Calculated properties

Crystal & Case & Method & Remark & Lowest segregation energy, referenced to a substitutional site in bulk CuAl$_{2}$ (negative values favour segregation) [eV] \\
\hline
Ag_Al substitutional defect at the (112) symmetric [1-10]-tilt grain boundary in θ-CuAl$_{2}$ & one solute atom per 0.83 nm² & r2SCAN meta-GGA & not checked against measurements & -0.56 \\